vdW-DF-cx run on MnFeNi (space group Imm2), (001) plane strained biaxially by +2.4%, remaining dimensions unchanged (remark: doubtful: the average over energy may be far from the value at the Fermi level itself, and can even change the other way) finished: density of states within about 0.2 eV of the Fermi level = 1.528 states/eV per atom
PBE+D4 run on InBNSb (space group R3m), uniaxial strain ∥ [11-20]: +0.75% finished: density of states within about 0.2 eV of the Fermi level = 0.125 states/eV per atom